Formula & Space group & System & Functional & Remark & A_iso(²⁵Mg) [MHz] & Anisotropic ²⁵Mg hyperfine coupling constant b (A∥ = a + 2b) [MHz] \\
\hline
MgO & Fm-3m & Au on Mg's site, charge 0, spin 1/2, about D4h symmetry, nucleus: Mg with 6 O at 1.93 to 2.13 Å, 4.3 Å from the atom with the most spin, mean of 2 alike & PBEsol on HSE06 geometries & the isotropic part lacks core polarization & 0.50 & -0.01 \\